Computed values

| Crystal | Symmetry | Case | Functional | Hole effective mass m<sub>h</sub>* harmonically averaged over directions [m_0] |
|---|---|---|---|---|
| ScHBr2 | P63/mmc | - | vdW-DF-C09 | 1.412 |
| monoclinic AgAlGaS<sub>3</sub>Br | Pm | 2/2 superlattice | AM05 | 0.926 |
| chalcopyrite MgSiP2 | I-42d | - | r2SCAN+D4 | 0.369 |
| ordered CdS$_{0.25}$Se$_{0.25}$Te$_{0.5}$ | I$\bar{4}$ | - | r2SCAN | 0.257 |